Simulation summary

monoclinic HfO2 in P21/c, Sn on Hf's site next to interstitial Li, charge 0, spin 1/2, about C1 symmetry, nucleus: O with 2 Hf at 2.03 to 2.13 Å, 1 Sn at 2.14 Å and 1 Li at 2.22 Å, 2.14 Å from the atom with the most spin
functional: PBEsol on HSE06 geometries
remark: this charge is never the stable one
isotropic part of the ¹⁷O hyperfine tensor: -61.2 MHz
anisotropic ¹⁷O hyperfine coupling constant b (A∥ = a + 2b): -10.0 MHz
∫(ρ↑ − ρ↓) dV over the atom's Voronoi cell: 0.068 electrons

reaction MoCp2Cl2* → MoCpCl2* + (Cp)* on Mo(110) precovered with 9.1 NH per nm², surface cell area 1.75 nm²
functional: harmonic transition-state theory on r²SCAN+rVV10//rev-vdW-DF2
remark: the same calculation in rev-vdW-DF2 missed its lab check on clean surfaces' barriers; the layer rearranges into a higher form than its reference, and a lower one may exist; an adsorbed state may be short-lived; the layer has a lower arrangement that the search missed; only an estimate, as no saddle converged; may be too fast, as any rise to the separated fragments isn't counted
log10(k1/s⁻¹), forward step, T = 200 °C: 7.9
log10(k1/s⁻¹), forward step, T = 300 °C: 8.7
log10(k1/s⁻¹), forward step, T = 400 °C: 9.2